First-principles data

When the thallium vanadium chloride TlVCl6 (R-3, no. 148) is calculated with r2SCAN+rVV10, the electric field gradient V_zz at Cl is 10.6 ×10²¹ V/m², the quadrupole asymmetry parameter for chlorine is 0.18, the unsigned quadrupole coupling constant (QCC) of Cl is 21.0 MHz and the highest Cl NQR frequency is 10.6 MHz.
When the calcium iron rhodium carbide CaFeRhC2 (I-4m2, no. 119) is calculated with r2SCAN, the electric field gradient V_zz at Rh is 7.46 ×10²¹ V/m², the quadrupole asymmetry parameter for rhodium is 0.47, the electric field gradient V_zz at C is -1.32 ×10²¹ V/m² and the quadrupole asymmetry parameter for carbon is 0.22.
When the strontium copper scandium sulfide SrCuScS3 (C2/m, no. 12) is calculated with r2SCAN, the electric field gradient V_zz at Sr is 2.61 ×10²¹ V/m², the quadrupole asymmetry parameter for strontium is 0.70, the unsigned quadrupole coupling constant (QCC) of Sr is 19.2 MHz, the highest Sr NQR frequency is 3.07 MHz, the electric field gradient V_zz at Cu is 2.12 ×10²¹ V/m² and the quadrupole asymmetry parameter for copper is 0.68.
When YMg4Zn (Pmma) is calculated with r2SCAN, the electric field gradient V_zz at Y is 3.94 ×10²¹ V/m², the quadrupole asymmetry parameter for yttrium is 0.31, the electric field gradient V_zz at Zn is -2.42 ×10²¹ V/m², the quadrupole asymmetry parameter for zinc is 0.17, the unsigned quadrupole coupling constant (QCC) of Zn is 7.14 MHz and the highest Zn NQR frequency is 2.13 MHz.
When As1 Ba1 F5 (Pbcm, no. 57) is calculated with r2SCAN, the electric field gradient V_zz at Ba is -2.93 ×10²¹ V/m², the quadrupole asymmetry parameter for barium is 0.30, the unsigned quadrupole coupling constant (QCC) of Ba is 16.7 MHz, the highest Ba NQR frequency is 8.48 MHz, the electric field gradient V_zz at As is -18.9 ×10²¹ V/m² and the quadrupole asymmetry parameter for arsenic is 0.10.
When Al1 Cu2 S1 Se2 (Cc, no. 9) is calculated with r2SCAN, the electric field gradient V_zz at Al is -0.55 ×10²¹ V/m², the quadrupole asymmetry parameter for aluminum is 0.69, the unsigned quadrupole coupling constant (QCC) of Al is 1.94 MHz, the highest Al NQR frequency is 0.539 MHz, the electric field gradient V_zz at S is 3.46 ×10²¹ V/m² and the quadrupole asymmetry parameter for sulfur is 0.96.
We ran r2SCAN on intermetallic BaCa4Rh (C2/c, no. 15) and found that its electric field gradient V_zz at Rh is -3.80 ×10²¹ V/m² and its quadrupole asymmetry parameter for rhodium is 0.73.
When intermetallic Dy4MgRh (F-43m, no. 216) is calculated with r2SCAN, the electric field gradient V_zz at Mg is -0.07 ×10²¹ V/m², the quadrupole asymmetry parameter for magnesium is 0.00, the unsigned quadrupole coupling constant (QCC) of Mg is 0.340 MHz, the highest Mg NQR frequency is 0.102 MHz, the electric field gradient V_zz at Rh is 11.4 ×10²¹ V/m² and the quadrupole asymmetry parameter for rhodium is 0.00.
We ran r2SCAN+U on MnFe(PO4)2 (Pmn21) and found that its electric field gradient V_zz at Mn is 3.10 ×10²¹ V/m², its quadrupole asymmetry parameter for manganese is 0.55, its unsigned quadrupole coupling constant (QCC) of Mn is 24.7 MHz, its highest Mn NQR frequency is 7.04 MHz, its electric field gradient V_zz at Fe is -8.88 ×10²¹ V/m² and its quadrupole asymmetry parameter for iron is 0.56.
We ran r2SCAN on YNi5Ge2 (Immm) and found that its electric field gradient V_zz at Y is -4.60 ×10²¹ V/m², its quadrupole asymmetry parameter for yttrium is 0.73, its electric field gradient V_zz at Ge is 5.57 ×10²¹ V/m², its quadrupole asymmetry parameter for germanium is 0.27, its unsigned quadrupole coupling constant (QCC) of Ge is 26.4 MHz and its highest Ge NQR frequency is 4.38 MHz.
We ran r2SCAN+rVV10 on the potassium calcium iodide KCaI3 (Cmcm, no. 63) and found that its electric field gradient V_zz at K is 0.42 ×10²¹ V/m², its quadrupole asymmetry parameter for potassium is 0.10, its unsigned quadrupole coupling constant (QCC) of K is 0.618 MHz, its highest K NQR frequency is 0.310 MHz, its electric field gradient V_zz at Ca is 0.38 ×10²¹ V/m² and its quadrupole asymmetry parameter for calcium is 0.59.
When the silver aluminum molybdenum oxide AgAlMo2O8 (C2/c, no. 15) is calculated with r2SCAN, the electric field gradient V_zz at Mo is 4.26 ×10²¹ V/m², the quadrupole asymmetry parameter for molybdenum is 0.40, the unsigned quadrupole coupling constant (QCC) of Mo is 2.26 MHz and the highest Mo NQR frequency is 0.660 MHz.
When Cu1 Se7 Si1 Y3 (P63, no. 173) is calculated with r2SCAN, the electric field gradient V_zz at Si is -0.67 ×10²¹ V/m² and the quadrupole asymmetry parameter for silicon is 0.00.
When intermetallic Sc2RuZn (P4/mmm, no. 123) is calculated with r2SCAN, the electric field gradient V_zz at Sc is 0.20 ×10²¹ V/m², the quadrupole asymmetry parameter for scandium is 0.00, the unsigned quadrupole coupling constant (QCC) of Sc is 1.08 MHz, the highest Sc NQR frequency is 0.230 MHz, the electric field gradient V_zz at Ru is 5.89 ×10²¹ V/m² and the quadrupole asymmetry parameter for ruthenium is 0.00.
When intermetallic Cu6Zn8Al (R-3, no. 148) is calculated with r2SCAN, the electric field gradient V_zz at Cu is -1.64 ×10²¹ V/m², the quadrupole asymmetry parameter for copper is 0.42, the unsigned quadrupole coupling constant (QCC) of Cu is 8.73 MHz, the highest Cu NQR frequency is 4.49 MHz, the electric field gradient V_zz at Al is 4.31 ×10²¹ V/m² and the quadrupole asymmetry parameter for aluminum is 0.00.
We ran r2SCAN on the niobium manganese carbide Nb2Mn21C6 (Fm-3m, no. 225) and found that its electric field gradient V_zz at Nb is 1.57 ×10²¹ V/m², its quadrupole asymmetry parameter for niobium is 0.88, its unsigned quadrupole coupling constant (QCC) of Nb is 12.1 MHz, its highest Nb NQR frequency is 1.89 MHz, its electric field gradient V_zz at C is 0.53 ×10²¹ V/m² and its quadrupole asymmetry parameter for carbon is 0.14.
When La3Ag2Al7 (R-3m) is calculated with r2SCAN, the electric field gradient V_zz at Ag is -4.25 ×10²¹ V/m² and the quadrupole asymmetry parameter for silver is 0.00.
When Ge1 Te2 Y3 (Immm, no. 71) is calculated with r2SCAN+rVV10, the electric field gradient V_zz at Ge is 4.53 ×10²¹ V/m², the quadrupole asymmetry parameter for germanium is 0.42, the unsigned quadrupole coupling constant (QCC) of Ge is 21.5 MHz, the highest Ge NQR frequency is 3.53 MHz, the electric field gradient V_zz at Te is -4.66 ×10²¹ V/m² and the quadrupole asymmetry parameter for tellurium is 0.47.
We ran r2SCAN on Al3 Cu2 Hf2 Ni1 Ti1 (Amm2, no. 38) and found that its electric field gradient V_zz at Cu is -3.71 ×10²¹ V/m², its quadrupole asymmetry parameter for copper is 0.18, its unsigned quadrupole coupling constant (QCC) of Cu is 19.7 MHz and its highest Cu NQR frequency is 9.93 MHz.
When Mo2CoPt (Pmm2) is calculated with r2SCAN, the electric field gradient V_zz at Co is 1.90 ×10²¹ V/m², the quadrupole asymmetry parameter for cobalt is 0.21, the unsigned quadrupole coupling constant (QCC) of Co is 19.3 MHz and the highest Co NQR frequency is 4.12 MHz.
We ran r2SCAN on the potassium lithium zirconium sulfide K3LiZr3S8 (R-3m, no. 166) and found that its electric field gradient V_zz at K is -2.25 ×10²¹ V/m², its quadrupole asymmetry parameter for potassium is 0.76, its unsigned quadrupole coupling constant (QCC) of K is 3.28 MHz, its highest K NQR frequency is 1.79 MHz, its electric field gradient V_zz at Li is 0.011 ×10²¹ V/m² and its quadrupole asymmetry parameter for lithium is 0.00.
When the sodium thallium scandium chloride NaTl2ScCl6 (P21/c, no. 14) is calculated with r2SCAN+rVV10, the electric field gradient V_zz at Na is -0.075 ×10²¹ V/m², the quadrupole asymmetry parameter for sodium is 0.45, the unsigned quadrupole coupling constant (QCC) of Na is 0.190 MHz, the highest Na NQR frequency is 0.098 MHz, the electric field gradient V_zz at Tl is -3.55 ×10²¹ V/m² and the quadrupole asymmetry parameter for thallium is 1.
When intermetallic CaAl (I4/mmm, no. 139) is calculated with r2SCAN, the electric field gradient V_zz at Al is 0.38 ×10²¹ V/m², the quadrupole asymmetry parameter for aluminum is 0.56, the unsigned quadrupole coupling constant (QCC) of Al is 1.34 MHz and the highest Al NQR frequency is 0.381 MHz.
We ran r2SCAN on Sc12GaAl3 (P4/mmm) and found that its electric field gradient V_zz at Ga is 0.22 ×10²¹ V/m², its quadrupole asymmetry parameter for gallium is 0.00, its unsigned quadrupole coupling constant (QCC) of Ga is 0.919 MHz and its highest Ga NQR frequency is 0.460 MHz.